With r2SCAN+rVV10, we obtain for the (112) surface of Ca3SnSe4 in P4/mmm a surface formation energy of 0.61 J m⁻².
Calculations on the (31-3) surface of HfZr2O in C2/c with r2SCAN yield a work function φ of 3.34 eV.
Calculations on Zn$_{2}$OS in I$\bar{4}$2d with r2SCAN yield a volume per atom of 15.2 Å^3/atom.
Calculations on the (001) surface of Er2RhAl4Ge2 in I4/mmm with r2SCAN yield a work function φ of 2.76 eV.
Calculations on the (0001) surface of SbTe in P-3m1 with rev-vdW-DF2 yield a work function φ of 4.79 eV.
With r2SCAN, we obtain for the OsMnTi$_{2}$(331) surface in Fm$\bar{3}$m a surface formation energy of 2.43 J m⁻².
With r2SCAN+rVV10, we obtain for La4CoGa in C2/c (remark: the magnetic order is undecided) a largest atomic magnetic moment of 0.69 Bohr magnetons, a magnetization of 0.03 T, an abs((N_↑ − N_↓)/(N_↑ + N_↓)) at E$_{F}$ of 8 % and an energy change from FM to the most stable non-FM ordering of 3 meV per magnetic atom.
Calculations on the (01-12) surface of Sc5Hf3N8 in R-3m with r2SCAN+rVV10 yield a surface formation energy of 1.83 J m⁻².
Calculations on TcIr3 in P63/mmc with r2SCAN yield a magnetic moment of 0.00 μB/atom.
Calculations on AlFe$_{8}$ in R$\bar{3}$ with r2SCAN yield a largest atomic magnetic moment of 2.75 Bohr magnetons, a magnetization of 2.21 T, an abs((N_↑ − N_↓)/(N_↑ + N_↓)) at E$_{F}$ of 32 % and an energy change from FM to the most stable non-FM ordering of 250 meV per magnetic atom.
With r2SCAN+U, we obtain for the (100) surface of DyCoO3 in Pnma (on: anion) a H adsorption energy at an anion site of -2.10 eV.
Calculations on W$_{3}$TiCs$_{2}$O$_{12}$ in R$\bar{3}$m with r2SCAN yield a magnetic moment of 0.00 μB/atom.
With r2SCAN, we obtain for ordered CuTe$_{0.25}$S$_{0.75}$ in Pmn2$_{1}$ a formation enthalpy of -0.21 eV/atom.
With r2SCAN, we obtain for LiCuGa in P63/mmc a minimum site-exchange energy of two unlike atoms of 0.32 eV.
With r2SCAN, we obtain for Nd$_{5}$AsS$_{4}$ in I4/m (remark: 4f moments left out) a magnetic moment of 0.00 μB/atom.
Calculations on a neutral vacancy on the O sublattice in HfK$_{4}$O$_{4}$ in P$\bar{1}$ with r2SCAN yield a vacancy-induced Δμ$_{tot}$ of 0.00 Bohr magnetons.